Calculated properties

- rutile titanium dioxide (space group P4<sub>2</sub>/mnm, tetragonal), substitutional Mo on the Ti site, net spin 2 μB at charge 0 and 3 μB at charge -1, in a metastable form at charge 0: r²SCAN (remark: depends on the cell's size; such values missed their lab check) relaxation energy (charge 0, from the geometry of charge -1) 0.52 eV, Huang Rhys factor (charge 0, from the geometry of charge -1) 11, effective phonon energy (charge 0, along the 0/-1 configuration coordinate) 33 meV, relaxation energy (charge -1, from the geometry of charge 0) 0.45 eV, Huang Rhys factor (charge -1, from the geometry of charge 0) 9.3, effective phonon energy (charge -1, along the 0/-1 configuration coordinate) 30 meV